Compound  Space group  Case  Theory  Computed band gap [eV]
(11-20) AlCaHSi surface  P3m1, #156  4.1 Å thick  HSE12  1.02
(11-20) AgF2Ni surface  R-3m, #166  8.7 Å thick  DFT-PBEsol  0.00